Simulation summary

Compound; Case; Theory; Remark; E_TS(covered) − E_TS(clean), both relative to the gas phase [eV]
the reaction HI* → H* + I* on Ru(0001) precovered with 2.9 PF3 per nm²; 1.02 nm² cell; r2SCAN+rVV10//rev-vdW-DF2; "the same calculation in rev-vdW-DF2 missed its lab check on clean surfaces' barriers; the clean surface's value is doubtful; the saddle is mainly another motion than the bond's breaking"; -0.23